La-Rh-Ir compound La8RhIr4 [R-3m, No. 166]; r2SCAN meta-GGA (remark: metallic, and in good metals electrons carry most of the heat); bulk/shear modulus ratio: 2.38; longitudinal speed of sound: 2.88 km/s; transverse sound velocity: 1.49 km/s; average elastic wave velocity v_m: 1.67 km/s; θ_Debye: 158 K; minimum lattice thermal conductivity κ_min: 0.33 W m⁻¹ K⁻¹